Calculated properties

compound & symmetry & case & theory & remark & local spin population from Voronoi analysis [electrons] \\
\hline
monoclinic HfO2 & P21/c & substitutional Sr on the Hf site next to the Li interstitial, charge 0, spin 1/2, about C1 symmetry, nucleus: Hf with 7 O at 2.02 to 2.70 Å and 1 Li at 2.57 Å, 2.7 Å from the atom with the most spin & r²SCAN on HSE06 geometries & this charge is never the stable one & -0.012 \\